First-principles data

1. ordered AlP₀.₂Sb₀.₈ (R3m), P = 1.5 GPa: LAK mean atomic volume 27.9 A^3/atom